- rutile SnO2, substitutional N on the O site next to substitutional Ta on the Sn site (N(O)–Ta(Sn)), Cs geometry, charge q = 0: r2SCAN bond length N-Ta (at the defect) 1.895 Å, net spin moment 0 μB